Calculated properties

compound	symmetry	system	theory	remark	result
orthorhombic SnCd2O4	-	Pt-on-Sn substitution (PtSn), 1/4 substitution	r2SCAN	-	lattice constant a 5.581 Å; length of lattice vector b 9.908 Å; cell parameter along the c axis 3.184 Å; ⟨d⟩ from the doped site to its 6 NNs 2.035 Å; ΔV_atom/V_atom -0.873 %
neptunium copper germanide NpCu2Ge2	I4/mmm	(100)-oriented surface, 8.0 Å thick	LDA	doubtful: it includes the strain energy of another functional's geometry	E_surf 1.86 J m-2
intermetallic EuHgPb	P63mc	(10-10)-oriented surface, 4.3 Å thick	r2SCAN	doubtful: it includes the strain energy of another functional's geometry	E_surf 0.76 J m-2
Ge2Bi2Se5	Cm	-	TM	-	m_e* 0.17 m0
Sr2SbBr	R-3m	neutral Br vacancy, 28-atom cell, from the pure elements	PET-OMat-S+D3(BJ) (machine-learned potential)	-	formation enthalpy 4.36 eV
strontium cadmium antimonide Sr2CdSb2	Cmc21	(100)-oriented surface, 9.5 Å thick	r2SCAN	-	electron affinity (EA) 3.02 eV
NbMo2S5Se	Cm	sheet, 1 layer	N12	-	density of states within about 0.2 eV of the Fermi energy 0.341 states/eV per atom
Al6BAs7	R3m	Si-on-B substitution (SiB), 1/4 substitution	HSE06	-	theoretical largest energy gap near the Fermi level 0.486 eV; theoretical E_gap (HOMO-LUMO) 0.000 eV